Computed values

r2SCAN+rVV10 run on Hf3GeO in Cmcm, ε_[100] = +2.4%, uniaxial finished: average DOS within approximately ±0.2 eV of the Fermi level = 0.303 states/eV per atom
HSE06 run on NiMgAs in F-43m, in the unit cell of NiZnAs finished: calculated VBM–CBM gap = 0.0 eV